Calculated properties

1. GaRbGe2O6 [Fdd2, no. 43]: r2SCAN net magnetic moment 0.00 μB per atom
2. Ba3CdIn2 [P-3m1]: PBE net magnetic moment 0.00 μB per atom
3. TaNaSe2 [P6_3/mmc, no. 194]: r²SCAN+rVV10 net magnetic moment 0.00 μB per atom
4. Cu2CsSe2 [Pmm2, no. 25]: r2SCAN net magnetic moment 0.00 μB per atom
5. LiNa2PS4 [I-42m, no. 121]: r²SCAN+rVV10 net magnetic moment 0.00 μB per atom
6. Cd3O2S [Cmcm, no. 63]: HSE06 net magnetic moment 0.00 μB per atom
7. Ga3Mo2Hf3H [P6_3/mcm, no. 193]: r2SCAN net magnetic moment 0.00 μB per atom
8. half-Heusler CuMgSb: r2SCAN net magnetic moment 0.00 μB per atom
9. YSeS [P2_1/c, no. 14]: r²SCAN+rVV10 net magnetic moment 0.00 μB per atom
10. MgRb2GeBr6 [Pc, no. 7]: r²SCAN+rVV10 net magnetic moment 0.00 μB per atom
11. Nb3Hg3O9Se [I-42d, no. 122]: r2SCAN net magnetic moment 0.00 μB per atom
12. TiO(C4O4) [P1]: r²SCAN+rVV10 net magnetic moment 0.00 μB per atom
13. AgSr2Si3 [Fmmm, no. 69]: r2SCAN net magnetic moment 0.00 μB per atom
14. CdSb2S3I2 [C2/m]: r²SCAN+D4 net magnetic moment 0.00 μB per atom
15. CuBa2O2Br [R-3m, no. 166]: optB86b-vdW net magnetic moment 0.00 μB per atom
16. dolomite-type MgSnB2O6: r2SCAN net magnetic moment 0.00 μB per atom